| formula | space group | system | functional | remark | energy of substitution [eV] |
|---|---|---|---|---|---|
| Ta4Mo3 | I4/mmm | Zr substituting for Ta (14-fold site), 1 in 20 | HSE06 hybrid DFT | doubtful: it includes the strain energy of another functional's geometry | 0.88 |
| β-MoSi₂ | P6₂22, #180 | Pb-for-Si substitution, 1 out of 18 | HSE06 hybrid DFT | doubtful: it includes the strain energy of another functional's geometry | 3.87 |
| 4H-SnS2 | P63mc | Pb substituting for Sn, 1 in 8 | DFT-LDA | doubtful: it includes the strain energy of another functional's geometry | 1.30 |
| RuVTi | I4mm, #107 | Hf-for-Ti substitution, 1 out of 9 | HSE06 hybrid DFT | - | 0.63 |
| monoclinic InVO4 | C2/m | Zr substituting for V (site 1 of 2), 1 in 4 | r2SCAN meta-GGA | doubtful: it relaxed to a cell whose proportions differ from the given one's by over 8% | 0.30 |
| Sn₂Pd₄Ca | I4/mcm, #140 | Li-for-Pd substitution, 1 out of 16 | DFT (PBEsol) | - | 0.05 |
| InZnAg₂ | I4/mmm, #139 | Au-for-Ag substitution, 1 out of 16 | PET-OMat-S (machine-learned potential) | - | -0.31 |
| AlGaCu₂O₄ | P3̄m1, #164 | Sn-for-Ga substitution, 1 out of 4 | vdW-DF | - | 2.91 |
| Ni₅MnP | P4/mmm, #123 | Pt-for-Ni substitution (11-fold site), 1 out of 20 | SevenNet-l3i5 (machine-learned potential) | - | 0.08 |
| purple plague (Al₂Au) | - | Ti-for-Au substitution, 1 out of 8 | r2SCAN meta-GGA | - | 3.15 |
| NbAu2 | P6/mmm | W substituting for Nb, 1 in 9 | OFR2 | doubtful: it includes the strain energy of another functional's geometry | 1.98 |
| Fe₄Sr₄O₁₁ | Cmmm, #65 | F-for-O substitution (site 1 of 3), 1 out of 22 | HSE06 hybrid DFT | not the ground state | -1.73 |
| stannite SnZnCu₂Se₄ | - | Bi-for-Se substitution, 1 out of 16 | DFT-LDA | doubtful: it includes the strain energy of another functional's geometry | 1.59 |
| LiFeC2O6 | R-3 | S substituting for O, 1 in 24 | SOGGA | not the ground state; doubtful: it includes the strain energy of another functional's geometry | 3.43 |
| Li2CaHfF8 | I-4 | Zn substituting for Li (site 2 of 2), 1 in 4 | PET-OMat-S (machine-learned potential) | - | 4.92 |
| GaSe | - | Te substituting for Se (site 1 of 3) in a sheet, 1 in 18 | r2SCAN meta-GGA | - | 0.52 |